Computed values

Task: estimate the HSE06 result for Sc₂Sr₃O₅Te (space group P4/mmm).
Answer: computed largest Eg near the Fermi energy 3.144 eV and computed highest occupied to lowest unoccupied eigenvalue gap 3.144 eV

Task: estimate the LDA result for palladium incorporated on the lead sublattice (Pd_Pb) in massicot (lead monoxide) (1 in 16) (remark: doubtful: it includes the strain energy of another functional's geometry).
Answer: energy of substitution 2.6 eV

Q: What does HSE06 give for Na₅Cl₄Br (space group C2/m)?
A: The shortest nearest-neighbor distance is 2.794 angstrom.

Task: estimate the HSE06 result for bromine incorporated on the iodine sublattice (Br_I) in Rb₃OI (space group P6₃/mmc) (1 in 6).
Answer: computed largest Eg near the Fermi energy 2.059 eV and computed highest occupied to lowest unoccupied eigenvalue gap 2.059 eV